DFT results

Compound  Space group  System  Functional  Remark  Result
reaction Al(CH3CH(CH2)CH3)2* → Al(CH3CH(CH2)CH3)* + CH3CH(CH2)CH3* on Al-terminated NiAl(100)  -  -  harmonic transition-state theory on r²SCAN+rVV10//rev-vdW-DF2  the same calculation in rev-vdW-DF2 missed its lab check on barriers; the saddle has no imaginary mode on a rigid slab; the barrier may be too low, as DFT didn't follow the whole path  lg(k_fwd/s⁻¹) at 200 °C 10.3; lg(k_fwd/s⁻¹) at 300 °C 10.7; lg(k_fwd/s⁻¹) at 400 °C 11.0; base-10 logarithm of the per-site reverse rate constant in s⁻¹ at 300 °C and unit coverages 3.3
amorphous gallium zinc oxide with an atomic Ga:Zn ratio of 5:1  -  O atom (bonded to 3 Ga; 3.28 Å from the defect) at an O vacancy (charge +2; the missing O was bonded to 3 Ga; nearest metals Ga at 2.2 Å, Ga at 2.4 Å, Ga at 2.5 Å, Ga at 2.5 Å and Ga at 2.8 Å)  r²SCAN  such values missed their lab check; a learned potential made the glass; includes a lasting rearrangement of the glass  ¹⁷O NMR quadrupolar coupling parameter C_Q 5.56 MHz; asymmetry ηQ of the quadrupole coupling tensor 0.48
amorphous In-Ga-Zn oxide (In:Ga:Zn = 1:3:6)  -  O atom (bonded to 2 In and 2 Zn; 2.38 Å from the defect) at an O vacancy holding two H (charge +2; as one H on metal and a hydroxyl; the missing O was bonded to 1 Ga and 3 Zn; nearest metals Ga at 1.6 Å, Zn at 2.1 Å, Zn at 2.1 Å, Zn at 2.6 Å and In at 3.4 Å)  LAK on r²SCAN geometries  such values missed their lab check; a learned potential made the glass  ¹⁷O NMR quadrupolar coupling parameter C_Q 1.63 MHz
diamond cubic Si  Fd-3m  Pt on Si's site next to Sn on Si's site, charge -1, spin 1/2, about C1 symmetry, nucleus: Si with 4 Si at 2.36 Å, 5.9 Å from the atom with the most spin, mean of 2 alike  HSE  sensitive to the k-mesh; rough, as it's sensitive to the k-mesh; the isotropic part lacks core polarization  smallest-magnitude principal value of the ²⁹Si hyperfine tensor -28.1 MHz; middle principal silicon-29 HFC value by magnitude -28.9 MHz; largest-magnitude principal component of A(²⁹Si) -40.1 MHz
ZnO(10-10) (wurtzite), hydroxylated, with 3.0 terminal OH/nm², 3.0 bridging OH/nm² and 3.0 H2O/nm²  -  surface Zn atom (bonded to 3 O, and to Cl of the adsorbate; 1.6 Å below the adsorbate-free surface's top heavy atom) beside reacted SiMe3Cl (split into C3H10OSi (with OH from the slab, with no bond to the surface) and Cl (on Zn)), coverage 0.75 per nm²  r²SCAN ΔSCF on r²SCAN+rVV10 geometries  its lab check passed, but had no case like this; its calibration, in a metal, may not carry over; other products may be lower  Zn 2p3/2 BE (vs. E_vac of the adsorbate-free surface, one-point calibration to experiment) 1026.28 eV
monoclinic ZrO2  P21/c  B on Zr's site, charge -1, B relaxed off the site, like an interstitial beside a vacancy  HSE  -  radial force constant for the shortest B–O contact (counting O atoms neighbouring B or its unrelaxed site) 26.3 eV/Å²; spring constant for stretching between boron and the 2nd closest oxygen atom adjacent to it or to its initial position 23.7 eV/Å²
reaction TiCpCl3(g) + 7 SiH3Cl(g) → TiSi2(s) + CpH(g) + 5 SiCl2(g) + 10 H2(g)  -  -  ωB97M(2) with measured sublimation enthalpies and rev-vdW-DF2's formation energy of the solid  the same calculation in ωB97M-V missed its lab check  enthalpy change of the reaction at 298 K 7.47 eV
zirconium(IV) carbide  Fm-3m, #225  Hf diffusing by the vacancy mechanism, on Zr's site, paired with a vacancy of Zr  PBEsol on r²SCAN geometries  not checked against measurements; a lower resting form isn't counted; a lower path may be missing; activation energies built on it missed their lab check  barrier to long-range 3D migration 4.98 eV; highest saddle-point energy for solute jumps, relative to the most stable solute–vacancy pair 4.98 eV